Calculated properties

compound	functional	F-P distance in the transition state (breaking bond) [Å]	magnitude of the transition state's imaginary frequency (rigid slab) [cm-1]	net Bader charge on the adsorbate in the transition state [e]	zero-point correction to the forward barrier [eV]
PF_ads → F_ads + P_ads on CoSi2(110), Co/Si-terminated	rev-vdW-DF2	1.88	161	-0.69	-0.02